Simulation summary

Within r2SCAN molecular dynamics, one impact of a neutral 25 eV Ar atom on bare Mo(110) (incident along the normal, aimed at a point 0.1 Å from the highest Mo atom, on a line that passes 0.10 Å from Mo at the top and 1.47 Å from Mo 2.1 Å below the top, slab at 0 K, depths below the host's highest atom, negative above it) (remark: one trajectory, not a mean) is found to have a distance from the projectile to its nearest atom (at 1.2 fs) of 4.17 Å, a distance from the projectile to its nearest atom (at 7.1 fs) of 3.52 Å, a distance from the projectile to its nearest atom (at 13 fs) of 2.87 Å, a distance from the projectile to its nearest atom (at 19 fs) of 2.22 Å, a distance from the projectile to its nearest atom (at 25.5 fs) of 1.62 Å and a distance from the projectile to its nearest atom (at 28.5 fs) of 1.52 Å. Within hybrid DFT (HSE06), Li on Al's site next to S on N's site in wurtzite AlN (space group P63mc) (charge +1, spin 1, about Cs symmetry, nucleus: Al with 4 N at 1.87 to 1.89 Å, 1.89 Å from the atom with the most spin, mean of 4 alike) (remark: the isotropic part lacks core polarization) is found to have an isotropic ²⁷Al hyperfine coupling a of -14.0 MHz and an axial ²⁷Al hyperfine coupling b (A∥ = a + 2b) of 0.43 MHz. Within PBEsol on HSE06 geometries, the Ti_Hf–Si_Hf center in zircon-type hafnium silicate (charge +1, spin 1/2, about C1 symmetry, nucleus: Si with 5 O at 1.72 to 1.85 Å and 1 Si at 2.53 Å, part of the defect, 3.05 Å from the atom with the most spin) (remark: the isotropic part lacks core polarization) is found to have an isotropic ²⁹Si hyperfine coupling a of 2.33 MHz and an axial ²⁹Si hyperfine coupling b (A∥ = a + 2b) of -0.29 MHz. Within TASK on r2SCAN+rVV10 geometries, a shorted metal-ferroelectric-metal structure of Pca2_1 Hf0.5Zr0.5O2(001) with O-terminated RuO2(100) as top and bottom electrodes (8 cation planes thick, ordered alloy, rutile RuO2 strained to fit the film, abrupt single-domain model, polarization counted from cubic fluorite, with 1/2 O removed and 1/2 F added for each outermost cation at its top interface, polarized away from the top interface) (remark: the same calculation in HSE06 missed its lab check; sensitive to spin) is found to have an electron barrier (interface that the polarization points away from) of 3.69 eV, an electron barrier (interface that the polarization points toward) of 2.42 eV, a hole barrier (interface that the polarization points away from) of 1.63 eV and a hole barrier (interface that the polarization points toward) of 2.89 eV. an O vacancy near the interface of SiO2 on Si3N4 (model 2) (z = 3.2 Å into a-SiO2 (z = 0 at interface 1), bonding neighbors: 2 Si) was studied in HISS (remark: one site in one model; the same calculation in HSE06 missed its lab check), where its transition level above valence band of amorphous Si3N4 (+2/0) equals 0.58 eV and its transition level above valence band of amorphous Si3N4 (0/-1) equals 4.66 eV. Within r2SCAN+rVV10, the (11-20) surface of α (corundum, R-3c) Ga2O3 (at a water chemical potential of -1.5 eV relative to the isolated molecule at 0 K, lowest termination found) (remark: not checked against measurements) is found to have a water coverage of 5.2 H2O per nm². Within DD-RSH-CAM, the Na_Al defect in Al7BN8 (space group Cm) (ordered alloy, Wyckoff position 4b, coordinated by 4 N at an average distance of 1.90 Å) (remark: a lower state may be missing) is found to have a transition level above valence band (-1/-2) of 2.48 eV and a transition level below conduction band (-1/-2) of 3.41 eV. Within r2SCAN ΔSCF on r2SCAN+rVV10 geometries, a surface O atom (bonded to 3 W, and to Al of the adsorbate; 0.2 Å above the adsorbate-free surface's top heavy atom; one of 2 alike) beside the adsorbed product of the step AlMe3 → AlMe2* + Me* on W(110), with half a layer of O in threefold hollows (2×1) (coverage 0.88 per nm²) (remark: its lab check passed, but had no case like this; the product may have lower forms) is found to have a core-level O 1s binding energy (from the Fermi level, calibrated to one measured line) of 531.07 eV. the gas-phase oxidative-addition pathway from MoCl4 + SiHCl3 to MoH(SiCl3)Cl4 was studied in ωB97X-D3(BJ), where its reaction entropy at 298 K and 1 bar equals -179.6 J/(mol K) and its zero-point contribution to the reaction enthalpy equals 4.0 kJ/mol. Within HSE06 on r2SCAN geometries, BP (F-43m) with C on 6.25% of the P sites (2.7×10²¹ cm⁻³) (periodic array of neutral dopants, at the undoped r2SCAN lattice, no spin-orbit coupling) (remark: this method missed its lab check) is found to have a calculated change in the band gap (undoped host with as many holes in jellium) of -0.044 eV, an optical effective mass (undoped host with as many holes in jellium) of 0.434 m_e and a unscreened plasma energy (undoped host with as many holes in jellium) of 2.92 eV. Within transition-state theory on HSE06-D3(BJ)//r2SCAN+rVV10, the reaction PHC(CH3)3* → PC(CH3)3* + H* (decomposition of an adsorbed fragment; the group's H moves to a surface Ge atom that is three or more bonds from its site, and its P atom bonds to a surface Ge atom that is two bonds from its site) at the two atoms of one dimer (Ge-PHC(CH3)3 and Ge-H) on clean Ge(001)-(2×1) apart from the reaction site (2.56 nm² supercell) (remark: r2SCAN+rVV10 missed its lab check on barriers) is found to have a log10 of the rate constant of crossing the barrier in s⁻¹ (300 °C) of 0.3, a log10 of the rate constant of crossing the barrier in s⁻¹ (400 °C) of 2.2 and a log10 of the rate constant of crossing the barrier in s⁻¹ (500 °C) of 3.5. Within DFT (r2SCAN), P on Si's site with added H near the interface of nitrided SiO2 on the polar faces of 4H-SiC (0.7 Å into the 4H-SiC from interface 1 (4H-SiC Si face (0001), SiO2 nitrided)) (remark: one site in one model; not checked against measurements) is found to have a binding energy (positive if bound) relative to a free H atom (Fermi level at the VBM of 4H-SiC) of 2.82 eV, a binding energy (positive if bound) relative to a free H atom (Fermi level at mid-gap of 4H-SiC) of 3.03 eV and a binding energy (positive if bound) relative to a free H atom (Fermi level at the CBM of 4H-SiC) of 4.33 eV. Within r2SCAN ΔSCF on r2SCAN+rVV10 geometries, a C atom (in a molecule with no bond to the surface; bonded to 2 H, O and C; C-O 1.44 Å, C-C 1.51 Å) of intact adsorbed (3-aminopropyl)triethoxysilane on amorphous SiO2 surface at a coverage of 4.1 OH per nm² (θ = 0.69 nm⁻²) (remark: not checked against measurements; one small patch, and a learned potential made the glass; the surface is metastable, as it has a lower form) is found to have a core-level C 1s binding-energy shift (relative to C bonded to 2 H, O and C in gaseous APTES) of 0.03 eV and an initial-state part of the C 1s shift (relative to C bonded to 2 H, O and C in gaseous APTES) of 0.76 eV. one adsorbed Re atom on the bare (110) surface of RuO2 (incl. any reaction with the surface) was studied in DFT (PBEsol) (remark: the same calculation in r2SCAN+rVV10 missed its lab check; it reacts with the surface, and a lower structure may well be missing; the slab's magnetism may be an artefact), where its binding energy against the free atom (positive if bound) equals 7.85 eV. Within BEEF-vdW on rev-vdW-DF2 geometries, an ordered monolayer of the aminosilane C14H16F17NSi (O-H* + R-SiMe2(NMe2) → O-SiMe2R* + HNMe2, R = 1H,1H,2H,2H-perfluorodecyl) on hydroxylated monoclinic ZrO2 (-111) with a bridging OH coverage of 4.5 per nm² (1-molecule cell, 2.25 molecules/nm²) (remark: not checked against measurements) is found to have a reaction energy per molecule (from the uncoated surface and the gas, negative if favourable) of -1.60 eV. Within r2SCAN+rVV10, layered hexagonal phase of ZnO with a cadmium cation fraction of 25%, constrained to stay flat (in-plane lattice fixed to that of wurtzite (0001) at 0% biaxial strain, one Zn36Cd12O48 special quasirandom structure) is found to have a mean Bader charge of Zn of 1.30 e, a mean Bader charge of Cd of 1.23 e and a mean Bader charge of O of -1.28 e. BaZrO3 perovskite (monodomain I4/mcm crystal, stress-free lattice, a ≤ b ≤ c in the pseudocubic frame, fixed-strain values at 0 K) was studied in r2SCAN+rVV10 with PBEsol's Born charges and ε∞ (remark: not checked against measurements; its symmetry isn't settled), where its permittivity between fields of ±1 MV/cm (along b) equals 48.4, its polarization induced by 1 MV/cm (along b) equals 4.20 μC/cm² and its energy density stored at 1 MV/cm (along b) equals 2.09 J/cm³. Within r2SCAN+rVV10, the etch step CH3F(g) → CH3 (on 1 Sb) + F (on 1 Ga) (CH3F breaking its C-F bond) on bare (110)-oriented GaSb substrate (cell area 1.58 nm²) (remark: charges from the smooth valence density) is found to have a total Bader charge of the atoms that came from the gas (at the transition state) of -0.29 e and a total Bader charge of the atoms that came from the gas (with the products adsorbed) of -0.95 e. Within DFT (r2SCAN), Si substituting for Co at the coincidence interface of B20 CoSi(001) with bcc Ta(110) (substituting on the most open Co site, one antisite atom per 1.15 nm², matched at 6:15 surface cells, rotated by 1°, Ta strained by 2.7% and -3.2%) (remark: not checked against measurements; an idealized interface, with no sites tried inside the Ta; r2SCAN probably overstates its magnetism; the host has moments that may be an artifact; the interface was relaxed in a higher electronic state) is found to have a segregation energy from a substitutional site in bulk CoSi (negative if bound) of -1.45 eV. interfacial diffusion of Ca at the Rh(111)/α-Al2O3(0001) coincidence interface with Al termination (3:1 surface unit cells, twist angle 30°, in-plane strain in Al2O3 of -2.2% and -2.2%) was studied in RPBE (remark: the same calculation in r2SCAN missed its lab check; an idealized interface; the cell's two interfaces act on each other across the thin layer), where its migration barrier of the pair of substitutional Ca and a vacancy on Rh sites (along [-101]) equals 2.05 eV and its migration barrier of the pair of substitutional Ca and a vacancy on Rh sites (along [1-21]) equals 2.05 eV. An O atom (in C4H10AlO; bonded to C and Al, and to Si of the surface) of reacted AlMe2(OiPr) (split into C4H10AlO (on Ge and Si) and CH3 (on Si)) on clean p(2×2)-reconstructed Si0.5Ge0.5(100) surface with asymmetric dimers (θ = 0.82 nm⁻²) was studied in HSE06 ΔSCF on r2SCAN+rVV10 geometries (remark: not checked against measurements; one random arrangement of the alloy; other products may be lower), where its core-level O 1s binding-energy shift (relative to O bonded to C and Al in gaseous AlMe2(OiPr)) equals 1.25 eV. An In atom (bonded to 6 O; 3.77 Å from the defect) at an O vacancy with one H 2.1 Å away (charge -1; as H on metal; the missing O was bonded to 3 In; the metals nearest to the vacant site are In at 1.6 Å, In at 1.8 Å, In at 2.1 Å, In at 3.6 Å and In at 3.8 Å) in am-In2O3 was studied in LAK on r2SCAN geometries (remark: such values missed their lab check, which had only other elements; a learned potential made the glass; it may ionize in a larger cell; metals trap two of the electrons, and in HSE06 such forms are almost never as stable as charge +1), where its quadrupole coupling C_Q of ¹¹⁵In equals 149 MHz. the aqueous GeH2(GeH3)-H + NH2O⁻ reaction (Ge–H scission in a cluster model of Ge) (3 additional explicit water molecules, 1 M etchant, associative mechanism) was studied in PBE0-D3(BJ)/SMD//B3LYP-D4 (remark: this method missed its lab check), where its Gibbs energy of the reactant complex relative to the separated reactants (25 °C) equals 26.6 kJ/mol, its Gibbs energy of the first transition state relative to the separated reactants (Ge-O forms and H transfer, 25 °C) equals 84.7 kJ/mol, its Gibbs energy of the first intermediate relative to the separated reactants (adduct, 25 °C) equals 80.2 kJ/mol, its Gibbs energy of the second intermediate relative to the separated reactants (with the bond broken and a new group on the center, 25 °C) equals 112.3 kJ/mol, its Gibbs energy of the third transition state relative to the separated reactants (H transfer, 25 °C) equals 120.4 kJ/mol and its Gibbs energy of the product complex relative to the separated reactants (25 °C) equals 32.4 kJ/mol. An Al atom (bonded to 3 C, and to O of the surface) of intact adsorbed AlEt3 on bare MgO(100) (coverage 0.71 per nm²) was studied in PBEsol ΔSCF on r2SCAN+rVV10 geometries (remark: its lab check passed, but had no case like this; its calibration, in a metal, may not carry over), where its core-level Al 2p3/2 binding energy (from the vacuum level of the adsorbate-free surface, calibrated to one measured line) equals 76.54 eV. Within hybrid DFT (HSE06), the H_i–Ta_Hf center in HfZrO4 (HZO) (space group Pc) (total spin moment of 1 μB in the -1 charge state and 0 μB in the -2 charge state, with a metastable structure in the -2 charge state) is found to have a transition level above valence band (-1/-2) of 5.16 eV and a transition level below conduction band (-1/-2) of 0.46 eV. Within rev-vdW-DF2, atomic Cl on Si-terminated tetragonal WSi2(112) with 4.8 Cl per nm² preadsorbed (supercell area of 1.24 nm²) (remark: the surface itself rearranges) is found to have a net Bader charge on the adsorbate of -0.67 e, a work function change on adsorption of -0.16 eV and a highest harmonic wavenumber of the adsorbate of 268 cm-1. A freestanding 1.91-nm-thick (110)-oriented thin film of OsAl (space group Pm-3m) (9-atomic-layer film with current flowing along [1-10] at 300 K) was studied in PBEsol + non-self-consistent spin-orbit coupling on rescaled r2SCAN geometries (remark: not checked against measurements), where its ballistic conductance per width (Fermi level shifted by -0.2 eV) equals 21.7 G₀/nm, its ballistic conductance per width (Fermi level shifted by -0.1 eV) equals 20.7 G₀/nm, its ballistic conductance per width (Fermi level shifted by +0.1 eV) equals 19.6 G₀/nm and its ballistic conductance per width (Fermi level shifted by +0.2 eV) equals 18.6 G₀/nm. Within HSE06 on r2SCAN geometries, Si-site O impurity at the 30-degree Shockley partial dislocation in Si (silicon) (space group Fd-3m) (Burgers vector 1/6⟨112⟩, line along ⟨110⟩, glide plane (111), core structure: glide set, with its core atoms paired along the line, one defect per 15.4 Å of line) (remark: the same calculation in r2SCAN missed its lab check) is found to have a binding energy to the dislocation (positive if they attract, Fermi level 0.16 eV above the valence band) of 1.87 eV and a binding energy to the dislocation (positive if they attract, Fermi level 1.11 eV above the valence band) of 1.58 eV. Cr on Sn's site in rutile SnO2 (space group P42/mnm) (charge -1, spin 3/2, about D2h symmetry, nucleus: Cr with 6 O at 2.02 to 2.03 Å, part of the defect and with the most spin) was studied in r2SCAN on HSE06 geometries, where its net spin on the atom (in its Voronoi cell) equals 2.831 electrons. Within rev-vdW-DF2, the reaction Sc(Me-amd)3(g) + SiH3CH3(g) → ScSi(s) + 3 C2H4(g) + 6 HCN(g) + 11/2 H2(g) + CH4(g) (Me-amd: N,N'-dimethylacetamidinate) (remark: this method missed its lab check, putting depositions too far uphill) is found to have an electronic reaction energy of 14.20 eV, a reaction free energy with each gas at 1 bar (200 °C) of 3.50 eV, a reaction free energy with each gas at 1 bar (300 °C) of 1.61 eV and a reaction free energy with each gas at 1 bar (400 °C) of -0.27 eV. Within PBEsol on HSE06 geometries, the O_i–Sn_Hf center in monoclinic hafnia (charge +1, spin 1/2, about C1 symmetry, nucleus: O with 3 Hf at 2.07 to 2.13 Å and 1 O at 2.18 Å, 2.18 Å from the atom with the most spin) is found to have an isotropic ¹⁷O hyperfine coupling a of -23.6 MHz, an axial ¹⁷O hyperfine coupling b (A∥ = a + 2b) of -34.2 MHz, a quadrupole coupling eQVzz/h of ¹⁷O of -2.30 MHz and a net spin on the atom (in its Voronoi cell) of 0.214 electrons. Nb (niobium) (space group Im-3m) (fully relaxed (110)[1-10] shear deformation) was studied in DFT (r2SCAN) (remark: past the first instability in r2SCAN), where its strain normal to the plane (at 7% shear strain) equals 2.2 %, its strain normal to the plane (at 10.5% shear strain) equals 2.0 %, its strain normal to the plane (at 14% shear strain) equals 2.6 %, its strain normal to the plane (at 17.5% shear strain) equals 3.9 %, its strain normal to the plane (at 19.2% shear strain) equals 4.5 % and its strain normal to the plane (at 21% shear strain) equals 5.4 %.